DFT results

compound & system & theory & remark & result \\
\hline
reaction POBr3⁺(g) → POBr2(g) + Br⁺(g) & - & ωB97M-V//ωB97X-D3(BJ) & not checked against measurements & D(0 K) 3.91 eV \\
single gas-phase pair of neutral F and Na atoms & lowest-energy electronic solution found, vs. two non-interacting atoms & scalar-relativistic PBE0 & not checked against measurements & pair potential V(r) at r = 0.8 Å 58.08 eV; pair potential V(r) at r = 0.9 Å 41.14 eV; pair potential V(r) at r = 1 Å 27.00 eV; pair potential V(r) at r = 1.1 Å 16.09 eV; pair potential V(r) at r = 1.2 Å 8.034 eV; pair potential V(r) at r = 1.3 Å 2.798 eV \\
model native oxide of W: a-WO3, 4.1 OH nm⁻² & reaction O-H* + MoO2Br2 → O-MoO2Br* + HBr, lateral cell area: 1.46 nm² & HSE06-D3(BJ)//r²SCAN+rVV10 & r2SCAN+rVV10 missed its lab check on barriers; one patch of a glass that a learned potential made & transition-state energy relative to the adsorbed state 0.57 eV; ΔE‡ relative to the separated reactants -0.16 eV \\
single gas-phase pair of neutral Mn and As atoms & unrestricted formalism, lowest electronic state obtained & scalar-relativistic r²SCAN & - & ⟨S**2⟩ at r = 1.2 Å 2.02; ⟨S**2⟩ at r = 1.3 Å 2.02; ⟨S**2⟩ at r = 1.4 Å 6.06; ⟨S**2⟩ at r = 1.5 Å 6.09; ⟨S**2⟩ at r = 1.6 Å 6.16; ⟨S**2⟩ at r = 1.8 Å 6.41 \\